First-principles data

3C-SiC, C-site Cr by DD-RSH-CAM => nearest-neighbor Cr-C distance (charge state +3) 2.14 Å, magnitude of the Cr displacement from its lattice site for defect charge +3 1.34 Å, nearest-neighbor Cr-C distance (charge state +2) 2.10 Å, magnitude of the Cr displacement from its lattice site for defect charge +2 1.38 Å, nearest-neighbor Cr-C distance (charge state +1) 2.12 Å, magnitude of the Cr displacement from its lattice site for defect charge +1 1.37 Å